Computed values

RhCo (P3m1)
functional: DFT (LDA)
remark: not the ground state
net magnetic moment μ: 0.86 Bohr magnetons per atom

ordered Sn0.25Ge0.75Se0.75Te0.25 (Pm)
functional: rev-vdW-DF2
a: 4.646 angstrom
b lattice parameter: 4.000 angstrom
lattice parameter c: 11.16 angstrom
mass density: 5.615 g/cm^3
mean NN distance: 2.658 angstrom
∠(a, c) of the conventional cell: 90.54 degrees